Relaxed structures from a DFT study of the aqueous equilibrium [Ce(C5H7O2)(H2O)6]³⁺ + H2O ⇌ [Ce(C5H7O2)(OH)(H2O)6]²⁺ + H⁺; ligand, in any protonation state: acetylacetonate

They can include metastable forms and fragments. Learned potentials proposed many of the starting structures.

A dissolved species (5 C, 1 Ce, 16 H and 7 O atoms, charge +2, singlet), relaxed in B3LYP-D4 in a continuum of water:
29
pbc="F F F"
Ce 0.498 1.225 -0.31
C -3.024 -1.312 1.288
C -1.574 -1.031 1.026
O -1.3 0.121 0.525
C -0.591 -1.986 1.328
C 0.784 -1.768 1.142
C 1.788 -2.813 1.525
O 1.257 -0.679 0.65
H -3.179 -2.307 1.723
H -3.424 -0.542 1.967
H -3.582 -1.23 0.34
H -0.909 -2.936 1.754
H 1.314 -3.713 1.934
H 2.388 -3.078 0.639
H 2.482 -2.388 2.269
O -0.324 -0.153 -2.236
O -1.437 2.695 -0.965
O 0.884 2.185 1.49
O 2.598 0.7 -1.581
O 1.452 3.355 -1.285
H -1.288 -0.267 -2.288
H -0.043 0.146 -3.117
H -2.296 2.252 -1.061
H -1.331 3.25 -1.754
H 0.841 1.766 2.366
H 2.746 1.144 -2.432
H 2.781 -0.242 -1.734
H 1.435 3.433 -2.254
H 1.053 4.175 -0.949

A dissolved species (5 C, 1 Ce, 14 H and 6 O atoms, charge +2, singlet), relaxed in B3LYP-D4 in a continuum of water:
26
pbc="F F F"
Ce -1.165 -0.55 -1.035
C 1.814 -0.831 2.47
C 1.175 -0.159 1.294
O 0.25 -0.833 0.696
C 1.577 1.121 0.889
C 1.026 1.807 -0.206
C 1.522 3.167 -0.59
O 0.084 1.319 -0.934
H 2.243 -1.793 2.146
H 1.038 -1.059 3.219
H 2.595 -0.21 2.925
H 2.368 1.61 1.454
H 1.906 3.129 -1.623
H 0.676 3.874 -0.586
H 2.31 3.525 0.084
O -2.298 -0.072 -2.705
O -2.194 -2.635 -0.22
O -2.653 0.607 0.54
O 0.501 -1.863 -2.283
H -2.977 -0.694 -3.025
H -2.014 -2.905 0.697
H -3.143 -2.786 -0.366
H -2.39 0.623 1.475
H -3.605 0.41 0.529
H 1.129 -2.418 -1.791
H 0.223 -2.384 -3.056

A dissolved species with 12 outer waters (5 C, 1 Ce, 42 H and 20 O atoms, charge +2, singlet), relaxed in B3LYP-D4 in a continuum of water:
68
pbc="F F F"
Ce 0.109 -0.528 -0.259
C 3.133 -2.475 2.819
C 2.608 -2.118 1.457
O 1.634 -1.29 1.419
C 3.209 -2.664 0.307
C 2.867 -2.29 -1
C 3.625 -2.833 -2.177
O 1.925 -1.462 -1.269
H 3.905 -3.253 2.777
H 3.557 -1.57 3.285
H 2.299 -2.808 3.457
H 4.032 -3.365 0.442
H 4.083 -1.993 -2.725
H 4.404 -3.544 -1.878
H 2.919 -3.323 -2.867
O 1.375 1.473 0.808
O -0.784 -1.473 -2.358
O -0.823 -2.272 0.308
O 0.883 1.143 -2.037
O -1.124 0.278 1.839
O -1.937 0.881 -0.893
H 1.037 2.314 0.426
H 1.275 1.524 1.777
H -1.686 -1.886 -2.344
H -0.712 -0.918 -3.172
H -1.013 -2.6 1.225
H 0.656 2.042 -1.721
H 1.87 1.142 -2.197
H -1.942 -0.217 2.094
H -0.515 0.282 2.614
H -1.893 1.374 -1.747
H -2.05 1.604 -0.224
O 4.045 0.927 0.229
H 4.601 1.63 0.595
H 3.127 1.155 0.5
O 1.03 0.431 3.439
H 1.236 0.242 4.366
H 1.38 -0.323 2.908
O -1.582 -3.078 2.803
H -2.313 -2.42 2.776
H -0.975 -2.751 3.485
O -3.429 -1.088 2.303
H -4.1 -0.699 2.884
H -3.778 -1.007 1.379
O -4.048 4.079 2.143
H -4.833 3.522 2.267
H -3.864 4.44 3.026
O -1.898 2.79 1.033
H -2.677 3.221 1.461
H -1.63 2.03 1.594
O -3.217 -2.642 -2.161
H -3.647 -2.021 -1.525
H -3.761 -2.605 -2.962
O 3.523 1.081 -2.438
H 3.837 1.054 -1.498
H 3.875 1.907 -2.803
O -1.797 2.902 -2.761
H -1.366 2.845 -3.627
H -1.12 3.292 -2.171
O 0.093 3.494 -0.644
H -0.66 3.422 -0.003
H 0.426 4.402 -0.584
O -0.24 0.252 -4.391
H -0.988 0.779 -4.71
H 0.149 0.77 -3.649
O -4.062 -0.766 -0.336
H -3.361 -0.115 -0.59
H -4.907 -0.329 -0.526

A dissolved species with 12 outer waters (5 C, 1 Ce, 42 H and 20 O atoms, charge +2, singlet), relaxed in B3LYP-D4 in a continuum of water:
68
pbc="F F F"
Ce 0.356 -0.606 -0.669
C 2.895 -3.44 2.109
C 2.483 -2.836 0.798
O 1.423 -2.115 0.807
C 3.238 -3.081 -0.363
C 2.89 -2.594 -1.631
C 3.704 -2.952 -2.84
O 1.878 -1.832 -1.836
H 3.811 -4.038 2.02
H 3.049 -2.634 2.844
H 2.078 -4.073 2.491
H 4.115 -3.72 -0.279
H 4.102 -2.027 -3.289
H 4.532 -3.629 -2.598
H 3.048 -3.421 -3.592
O 1.966 0.638 0.833
O -0.611 -0.622 -2.989
O -1.172 -2.02 -0.478
O 1.793 0.994 -2.101
O -0.954 0.124 1.435
O -0.855 1.593 -0.961
H 1.705 1.59 0.773
H 1.95 0.432 1.802
H -1.565 -0.872 -2.91
H -0.623 0.281 -3.38
H -1.535 -2.399 0.365
H 1.59 1.924 -1.912
H 2.729 0.868 -1.8
H -0.678 -0.518 2.147
H -0.656 0.996 1.741
H -0.815 1.882 -1.906
H -1.832 1.573 -0.751
O -3.727 1.864 -3.334
H -3.755 1.772 -2.352
H -4.288 2.627 -3.536
O -3.506 1.624 -0.592
H -3.696 2.471 -0.122
H -3.739 0.906 0.039
O 0.753 3.078 0.668
H 1.068 3.896 0.256
H 0.096 2.683 0.044
O -3.899 4.042 0.631
H -3.287 4.172 1.373
H -4.78 4.175 1.016
O 0.013 -1.709 3.134
H 0.546 -2.016 2.364
H 0.611 -1.058 3.563
O -1.042 2.013 -3.63
H -2.033 2.07 -3.659
H -0.696 2.71 -4.205
O -3.158 -1.381 -2.258
H -3.597 -0.565 -1.971
H -2.598 -1.65 -1.491
O -3.656 -0.349 1.376
H -2.709 -0.085 1.48
H -4.109 0.009 2.155
O 4.161 0.476 -0.856
H 3.572 0.504 -0.07
H 4.783 1.21 -0.736
O 1.732 0.401 3.561
H 1.232 1.257 3.608
H 2.512 0.514 4.123
O -2.362 -2.865 1.859
H -2.985 -2.11 1.799
H -1.698 -2.573 2.511
O 0.362 2.745 3.379
H 0.427 2.954 2.417
H -0.586 2.722 3.575

A dissolved species with 12 outer waters (5 C, 1 Ce, 44 H and 21 O atoms, charge +2, singlet), relaxed in B3LYP-D4 in a continuum of water:
71
pbc="F F F"
Ce 0.292 -0.714 0.051
C -0.248 -2.548 4.244
C -0.298 -2.631 2.746
O -0.173 -1.515 2.117
C -0.484 -3.852 2.094
C -0.591 -3.961 0.688
C -0.877 -5.295 0.056
O -0.465 -2.974 -0.101
H -1.031 -1.858 4.597
H -0.378 -3.528 4.718
H 0.721 -2.118 4.547
H -0.6 -4.752 2.696
H -0.055 -5.546 -0.634
H -1.796 -5.219 -0.547
H -0.989 -6.094 0.8
O 2.248 -0.132 -1.594
O 2.169 -2.407 0.35
O 0.082 -1.671 -2.383
O -0.934 1.047 1.592
O -0.143 1.41 -1.271
O 1.826 0.414 1.137
O -2.114 -0.718 -0.584
H 3.105 -0.197 -1.12
H 2.302 -0.787 -2.306
H 2.21 -2.94 -0.484
H 3.031 -1.948 0.408
H -0.019 -0.952 -3.062
H -0.735 -2.193 -2.415
H -0.698 1.997 1.422
H -0.52 0.872 2.467
H 0.557 2.053 -1.015
H -1.017 1.866 -1.165
H 1.624 0.597 2.082
H -2.372 -0.579 -1.534
H -2.727 -0.16 -0.056
O -0.174 3.662 1.43
H 0.618 3.568 0.856
H -0.799 4.258 0.95
O -3.517 1.091 0.93
H -2.677 1.11 1.452
H -4.253 1.034 1.558
O -0.337 0.511 -3.862
H -0.142 1.039 -3.056
H 0.194 0.882 -4.606
O 1.093 1.455 -6.006
H 0.837 2.351 -6.28
H 2.049 1.514 -5.851
O 2.031 -3.656 -2.074
H 1.388 -2.977 -2.375
H 2.807 -3.544 -2.644
O -2.843 -0.347 -3.173
H -3.526 0.335 -3.263
H -2.033 0.04 -3.578
O 0.744 3.711 4.001
H 0.351 3.816 3.098
H 0.071 4.045 4.613
O 1.91 2.81 -0.104
H 2.772 3.08 -0.451
H 2.043 1.947 0.372
O -2.051 5.091 0.029
H -1.694 5.717 -0.619
H -2.305 4.293 -0.493
O -2.574 2.647 -1.111
H -3.067 2.534 -1.938
H -3.082 2.152 -0.426
O 0.831 0.998 3.715
H 0.912 0.486 4.533
H 0.842 1.954 3.971
O 4.192 -0.459 0.346
H 5.03 -0.111 0.682
H 3.46 0 0.836

A dissolved species with 12 outer waters (5 C, 1 Ce, 44 H and 21 O atoms, charge +2, singlet), relaxed in B3LYP-D4 in a continuum of water:
71
pbc="F F F"
Ce 0.295 0.15 0.305
C -0.135 -1.536 4.648
C -0.099 -1.665 3.152
O 0.247 -0.614 2.498
C -0.4 -2.889 2.541
C -0.309 -3.118 1.155
C -0.536 -4.502 0.613
O -0.034 -2.208 0.304
H -0.759 -0.672 4.924
H -0.519 -2.443 5.131
H 0.884 -1.334 5.016
H -0.66 -3.729 3.183
H 0.303 -4.782 -0.043
H -1.448 -4.501 -0.006
H -0.649 -5.246 1.411
O 1.871 0.792 -1.701
O 2.488 -1.108 0.489
O -0.411 -0.696 -1.929
O -1.244 1.67 1.898
O -0.718 2.191 -0.789
O 1.674 1.626 1.053
O -2.274 -0.382 0.273
H 2.767 0.983 -1.347
H 1.992 0.083 -2.383
H 2.507 -1.793 -0.228
H 3.253 -0.525 0.327
H -0.659 -0.043 -2.621
H -1.144 -1.352 -1.909
H -1.759 2.206 1.275
H -0.776 2.337 2.461
H -0.217 2.564 -1.55
H -1.622 2.012 -1.14
H 1.805 1.613 2.032
H -2.466 -1.225 -0.192
H -2.68 -0.436 1.172
O -1.33 1.094 -3.865
H -2.091 1.251 -3.269
H -0.705 1.833 -3.703
O -2.599 -2.345 -1.642
H -2.497 -3.309 -1.607
H -3.351 -2.185 -2.235
O 1.695 1.447 3.84
H 1.107 2.231 3.874
H 1.106 0.708 3.587
O -3.059 -0.149 2.874
H -2.438 0.607 2.765
H -3.929 0.254 3.012
O 4.059 1.2 -0.096
H 4.798 1.823 -0.038
H 3.321 1.568 0.452
O 1.267 4.324 0.958
H 0.606 4.537 0.282
H 1.423 3.351 0.858
O 2.082 -2.918 -1.508
H 2.097 -2.347 -2.31
H 1.169 -2.849 -1.17
O 0.042 3.623 3.307
H 0.454 4.069 2.526
H -0.477 4.295 3.774
O -3.16 1.338 -1.697
H -3.96 1.851 -1.511
H -3.063 0.695 -0.956
O 0.694 2.821 -3.037
H 1.201 3.62 -3.244
H 1.326 2.161 -2.66
O 2.181 -1.119 -3.622
H 1.425 -1.062 -4.263
H 2.989 -1.079 -4.156
O 0.054 -0.861 -5.305
H -0.543 -0.229 -4.847
H -0.462 -1.677 -5.393
